Simulation summary

lead sesquioxide (Pb2O3) (space group #14), (001) facet, 10.8 Å thin film
functional: LDA
conduction band minimum below the vacuum level: 5.12 eV